Simulation summary

PBEsol gives elemental rhodium a DOS near E_F (about ±0.4 eV) of 1.358 states/eV per atom.

r²SCAN+D3(BJ) gives trigonal Hf4SeSTe6 [P3m1] an incompressibility of 27 GPa.